DFT results

compound; case; functional; r(Si–N_leaving) [angstrom]
first intermediate formed when aqueous H3PO4 cleaves the Si-N bond of the silicon nitride model cluster Si(OH)3-NHSiF3; "3 further explicit waters, etchant at 1 mol/L, associative path; at this point: adduct"; B3LYP-D4/C-PCM; 1.742